## Sc2TeSe (#160), R3m-type order, 55% pairs of dissimilar atoms
PBEsol results
E_form: -1.43 eV atom⁻¹

## Nb8Re (I4/mmm)
MACE-MPA-0 (machine-learned potential) results
remark: without LO-TO splitting
highest optical phonon frequency at Γ: 222 cm-1

## Ta3Si5C8 (P3m1)
PBEsol results
E_form: 0.03 eV atom⁻¹

## Mg3Hg2S4Se (#160), at the lattice parameters of Pb2Mg3S4Se
EV93 results
electron effective mass m*: 0.20 m₀